Within r²SCAN+rVV10, monoclinic Cs2NaLi3Sb2 [Pm] is found to have a number of 5p electrons per cesium atom in filled states of 6.0, a normalized first moment of the occupied Cs 5p projected density of states about the VBM of -9.73 eV, a number of 5s electrons per antimony atom in filled states of 1.7, a normalized first moment of the occupied Sb 5s projected density of states about the VBM of -7.89 eV, a number of 5p electrons per antimony atom in filled states of 4.8 and a normalized first moment of the occupied Sb 5p projected density of states about the VBM of -1.03 eV.
Within r²SCAN, KNa2AlH6 [R3] is found to have a number of 3p electrons per potassium atom in filled states of 6.0, a normalized first moment of the occupied K 3p projected density of states about the VBM of -13.25 eV, a number of 3p electrons per aluminum atom in filled states of 2.1, a normalized first moment of the occupied Al 3p projected density of states about the VBM of -2.46 eV, a number of 1s electrons per hydrogen atom in filled states of 1.4 and a normalized first moment of the occupied H 1s projected density of states about the VBM of -1.68 eV.